Computed values

r2SCAN-D4//ωB97X-D3(BJ) gives the gas-phase dissociative electron attachment e⁻ + n-C4H10 → C2H5⁻ + C2H5 (parent molecule: butane) (remark: not checked against measurements) a thermochemical onset at 0 K of 3.72 eV.
CCSD(T)//ωB97X-D3(BJ) gives the gas-phase ion-pair formation e⁻ + BFBr → BBr⁺ + F⁻ + e⁻ (remark: not checked against measurements) a thermochemical onset at 0 K of 11.72 eV.